Calculated properties

Compound  Space group  System  Method  Result
rhombohedral InBN2  R3m, rhombohedral  -  optB88-vdW  electron effective mass m* 0.16 m₀
hexagonal molybdenum monophosphide  P-6m2, hexagonal  -0.8% biaxial strain in the (0001) plane  revPBE+SOC  electronic density of states near the Fermi level (within about 0.2 eV) 0.388 states/eV per atom; average electron speed at the Fermi level 6.249 10⁵ m/s